Calculated properties

Cu2GeS2Te (Imm2), under uniaxial strain of +2% in the [010] direction, other dimensions fixed by DFT-PBEsol => energy difference ΔE with respect to the unstrained lattice 3.186 meV atom⁻¹, tension-positive uniaxial stress 2.469 GPa
CuMg2AlS4 (I-4) by DFT-PBEsol => lowest Γ-point phonon frequency excluding acoustic modes (imaginary reported as negative) 92.20 1/cm, mean electronic dielectric constant ε∞ 5.319, polarization-averaged long-wavelength refractive index 2.306, linear birefringence (e-ray index minus o-ray index) 0.035
CaYIrRh3 (R3m) by DFT (LDA) => DOS within ~0.2 eV of EF 0.861 states/eV per atom
ScAgTe2 (P-42_1m) by DFT-HSE06 => calculated Eg (direct) 1.058 eV
WC-type vanadium(III) nitride by DFT-PBEsol => DOS within ~0.4 eV of EF 0.237 states/eV per atom, Hill shear modulus 280.4 GPa, Young's modulus (Voigt–Reuss–Hill average) 668.9 GPa, C11 669.9 GPa, C12 205.6 GPa, C13 145.5 GPa [experiment: VN (Fm-3m): shear modulus = 159 GPa (isotropic average); VN (NaCl type, Fm-3m): Young's modulus = 357 GPa]
Zn3Hg3Se5Te (P3m1) by PET-OMAD-S (machine-learned potential) => atomic volume 26 A^3/atom
Mn2FeZn (P4/mmm) by PBEsol+DMFT => largest persistent d-electron local moment in the paramagnet 2.534 μ_B, maximum equal-time d-shell moment 2.990 μ_B
NiPd3In8 (Pm-3m) by DFT-HSE06 => atomic volume 21 A^3/atom
aluminium diboride (AlB2) (P6/mmm) by DFT-r2SCAN => DOS within ~0.2 eV of EF 0.116 states/eV per atom
AuMnS2 (R-3m) by DFT-PBEsol => net magnetic moment μ 0.5 μB/atom
BaSrZr2O6 (R3) by DFT-HSE06 (remark: doubtful: it includes the strain energy of another functional's geometry) => energy relative to the composition-weighted average of SrZrO3 and BaZrO3 in their R-3 forms 1.614 meV atom⁻¹
YHfZr2N (P4/mmm) by MS2 => DOS within ~0.2 eV of EF 1.000 states/eV per atom
graphite (carbon) (P6_3/mmc), under uniaxial strain of +2% in the [1-100] direction, other dimensions fixed by GFN1-xTB (tight binding) (remark: without LO-TO splitting) => highest Γ-point phonon frequency 1466 1/cm [experiment: unstrained C (graphite, P63/mmc): highest zone-centre phonon = 1588 cm⁻¹ (E1u infrared-active mode, infrared spectroscopy)]
ZnSnBi2 (I-42d) by PET-OMat-S (machine-learned potential) => Hill shear modulus 14.51 GPa, Young's modulus (Voigt–Reuss–Hill average) 38.20 GPa, C11 44.75 GPa, C12 28.89 GPa, C13 29.26 GPa, C33 47.51 GPa
SbInF6 (R-3), constrained to the SbRhF6 lattice by PET-OMat-S (machine-learned potential) (remark: without LO-TO splitting) => highest Γ-point phonon frequency 517 1/cm
PdB2O4 (C2/c) by DFT-PBEsol => DOS within ~0.4 eV of EF 0.295 states/eV per atom
RhPt5 (Cmmm), -1.5% biaxial strain in the (010) plane by DFT-r2SCAN => cell parameter a 3.855 Å, unit-cell parameter b 11.99 Å, cell length c 3.860 Å, calculated density 20.07 g/cm³, nearest-neighbor distance averaged over all atoms 2.728 Å, minimum distance from Pt to its nearest neighbors 2.728 Å
PdSb2 (Fm-3m) by RPA@r2SCAN => enthalpy of formation -0.2 eV per atom
LaAgCdP2 (P3m1) by DFT-r2SCAN (remark: without LO-TO splitting) => highest Γ-point phonon frequency 281 1/cm
HgSb2Se2Cl2 (C2/m), +1.6% biaxial strain parallel to (001) by r2SCAN+D3(BJ) => calculated Eg (direct) 1.238 eV
GaSiIO6 (P312) by DFT-r2SCAN => atomic volume 10 A^3/atom
LuYTa2O8 (P2) by MACE-MPA-0+D3(BJ) (machine-learned potential) => bulk elastic modulus 135 GPa
Rb2Na2ZrS3Se (P1) by DD-r2SCANH => calculated Eg (direct) 5.443 eV
Sr2Pd2Ag (Immm) by DFT-PBEsol (remark: without LO-TO splitting) => highest Γ-point phonon frequency 170 1/cm
MgIr2Ga (P4/mmm), -1.5% biaxial strain parallel to (100) by PET-OMAD-S (machine-learned potential) (remark: without LO-TO splitting) => highest Γ-point phonon frequency 381 1/cm
Ga2AlPSb2 (P3m1), -1.5% uniaxial strain along [1-100] by DFT-PBEsol => atomic volume 26 A^3/atom
CdHg2ZnS4 (R3m) by DFT-r2SCAN => lowest Γ-point phonon frequency excluding acoustic modes (imaginary reported as negative) 20.74 1/cm
Sr3Hf2PbO9 (P-3m1), on the lattice of Ba3Hf2PbO9 by DFT-r2SCAN => lowest Γ-point phonon frequency excluding acoustic modes (imaginary reported as negative) -122.0 1/cm, mean electronic dielectric constant ε∞ 4.271, polarization-averaged long-wavelength refractive index 2.067, linear birefringence (e-ray index minus o-ray index) -0.003
HfPdSi (Pnma) by DFT-PBEsol => bulk elastic modulus 186 GPa
In2Ga2AsSb3 (Pmm2), +2% biaxial strain parallel to (100) by DFT-r2SCAN => longest Ga–neighbour distance in the first coordination sphere 2.706 Å, perpendicular strain ε⊥ along the (100) normal -1.125 %
Cu2BeSiS3Se (Cm) by WC (remark: doubtful: it includes the strain energy of another functional's geometry) => enthalpy of formation -0.6 eV per atom
Ta2WVP4 (P-6m2) by DFT-PBEsol => C33 441.1 GPa, C44 209.4 GPa, Poisson's ratio (Voigt–Reuss–Hill average) 0.238, isotropic aggregate VP 6.246 km s⁻¹, transverse sound velocity vt of the polycrystalline aggregate 3.664 km s⁻¹, Debye temperature (elastic) 495.5 K